SevenNet-0 (machine-learned potential) predicts that LaBiFe2O6 in R32 (remark: doubtful: the cell and its end members may not have kept one structure) has a LaFeO$_3$–BiFeO$_3$ mixing energy (R-3c endmembers as reference) of 7.534 meV atom⁻¹.